Computed values

titanium orthosilicate (Cmmm); GGA-PBEsol (remark: doubtful); lowest optical phonon at the zone centre (negative if imaginary) 91.96 cm⁻¹
ordered AlP0.5As0.5 (P3m1), +1.5% uniaxial strain along [11-20], other dimensions held; LDA; lowest optical phonon at the zone centre (negative if imaginary) 49.41 cm⁻¹; mean electronic relative permittivity 8.915; long-wavelength refractive index (mean over directions) 2.986
ordered Sn0.5Ge0.5S0.25Te0.75 (Cm); PET-MAD-S 1.6 (machine-learned potential); lowest optical phonon at the zone centre (negative if imaginary) 43.77 cm⁻¹
titanium monosilicide (Cmmm), -1.6% biaxial strain in the (010) plane; GGA-PBEsol; lowest optical phonon at the zone centre (negative if imaginary) 134.9 cm⁻¹
GeHfN4Si (Cm); PET-OMAD-S (machine-learned potential); lowest optical phonon at the zone centre (negative if imaginary) 63.79 cm⁻¹
WNiP2 (P-3m1); PET-OMat-S (machine-learned potential); lowest optical phonon at the zone centre (negative if imaginary) 136.6 cm⁻¹
In2TaNb3Ge4Sb2 (I4mm); SevenNet-l3i5 (machine-learned potential); lowest optical phonon at the zone centre (negative if imaginary) 20.38 cm⁻¹
In2PAs (P3m1); GFN1-xTB (tight binding); lowest optical phonon at the zone centre (negative if imaginary) 21.17 cm⁻¹
zinc-blende Si0.5Ge0.5, -2% uniaxial strain along [111]; LDA; lowest optical phonon at the zone centre (negative if imaginary) 419.0 cm⁻¹
LiAuF6 (R-3); LDA; lowest optical phonon at the zone centre (negative if imaginary) 172.1 cm⁻¹
Al2LaO6Y (R32); GGA-PBEsol; lowest optical phonon at the zone centre (negative if imaginary) -85.77 cm⁻¹
Al2CuInO4 (P-6m2); MACE-MPA-0 (machine-learned potential); lowest optical phonon at the zone centre (negative if imaginary) 61.42 cm⁻¹
Al2GaNP2 (I-4m2); PET-OMAD-S (machine-learned potential); lowest optical phonon at the zone centre (negative if imaginary) 107.9 cm⁻¹
As2In3Sb (I-4m2); GGA-PBE; lowest optical phonon at the zone centre (negative if imaginary) 41.28 cm⁻¹
Pt2ScW (Amm2); MACE-MPA-0 (machine-learned potential); lowest optical phonon at the zone centre (negative if imaginary) 51.09 cm⁻¹
CrNiTe2 (P-3m1); SevenNet-l3i5 (machine-learned potential); lowest optical phonon at the zone centre (negative if imaginary) 86.60 cm⁻¹